With ωB97M-V//ωB97X-D3(BJ), we obtain for free-electron attachment to vapor-phase CH₂FCN releasing one nitrogen atom and leaving CH₂FC⁻ as a loosely bound adduct of its fragments (parent molecule: fluoroacetonitrile) (remark: not checked against measurements) a thermochemical threshold at 0 K of 4.42 eV.
With B2GP-PLYP-D3(BJ)//ωB97X-D3(BJ), we obtain for the gas-phase ion-pair formation e⁻ + Sn(NEtMe)3 → Sn(NEtMe)2⁻ + NEtMe⁺ (rearranged) + e⁻ (remark: not checked against measurements) a thermochemical threshold at 0 K of 5.52 eV.
Calculations on the capture of a free electron by vapor-phase Fe(CO)₄ with dissociation to Fe(CO)₃⁻ + CO with r2SCAN-D4//ωB97X-D3(BJ) (remark: not checked against measurements; a ground state's spin is unsure) yield a thermochemical threshold at 0 K of -0.24 eV.
With B2GP-PLYP-D3(BJ)//ωB97X-D3(BJ), we obtain for the gas-phase reaction e + RhF₂(NH₂) → NH₂⁺ + RhF₂ + 2e (remark: not checked against measurements; a ground state's spin is unsure) a thermochemical threshold at 0 K of 12.93 eV.